First-principles data

At the PET-OMat-S (machine-learned potential) level, tetragonal Hf1 Ti2 Zn1 (No. 139) shows a formation enthalpy of -0.08 eV per atom. At the PBEsol level, tetragonal Cd1 Ge1 In2 N4 (No. 121) shows a formation enthalpy of -0.03 eV per atom.